First-principles data

ordered CsIn0.5Ga0.5Te2 (space group Cc)
functional: r2SCAN+rVV10
rigidity modulus: 7 GPa
elastic modulus: 19 GPa

Tl2Pb2O3 (space group C2/c)
functional: r²SCAN
mass per unit volume: 9.12 g/cc
energy relative to competing phases: 24 meV per atom
cohesion energy: 3.59 eV atom⁻¹

Ca2 Mg1 Te3 (space group R-3m)
functional: r2SCAN+rVV10
compression modulus: 45 GPa

Co2 Ni1 (space group Pnma)
functional: r²SCAN
mass per unit volume: 9.19 g/cc
energy relative to competing phases: 22 meV per atom
cohesion energy: 4.67 eV atom⁻¹
density of states at the Fermi energy: 0.83 per eV per atom